According to MACE-MPA-0 (machine-learned potential), Co$_{10}$B$_{4}$CTe (space group I422) ((001) in-plane biaxial strain of -2%) has a volume of 9.1 Å³/atom.
At the r²SCAN level, CaCuO2 (space group P4/mmm) (+3.6% biaxial strain in the (001) plane) shows a density of states within about 0.2 eV of the Fermi level of 0.188 states/eV per atom and a mean Fermi velocity of 6.382 10⁵ m/s.